* Cu (Fm-3m), Ta_Cu-B_i pair, periodic simulation cell of 108 sites: PBEsol on rescaled r2SCAN geometries (remark: not checked against measurements; the lone B has another site of nearly the same energy; only an order of magnitude, with no vibrational entropy) log10 of the equilibrium association constant K = [XY]/([X][Y]) in dilute solution at 100 °C (pair and free-solute concentrations per host atom) 6.5, log10 of the equilibrium association constant K = [XY]/([X][Y]) in dilute solution at 400 °C (pair and free-solute concentrations per host atom) 4.0